DFT results

r²SCAN gives interstitial H in amorphous In-Ga-Zn oxide (In:Ga:Zn = 1:3:6) (charge -1, with H bonded to Zn at 1.67 Å, In at 1.91 Å, and 2.54 Å from the nearest O) (remark: a learned potential made the glass; this method's wavenumbers just missed their lab check) a largest harmonic wavenumber of the hydrogen vibrations of 1518 cm-1 and a QTAIM charge of H of -0.43 e. r²SCAN gives interstitial H in a-InGaZnO4 cooled at a rate of 270 K ps⁻¹ (charge -1, with H bonded to Zn at 1.67 Å, In at 1.84 Å, and 2.54 Å from the nearest O) (remark: a learned potential made the glass; this method's wavenumbers just missed their lab check) a largest harmonic wavenumber of the hydrogen vibrations of 1695 cm-1 and a QTAIM charge of H of -0.42 e.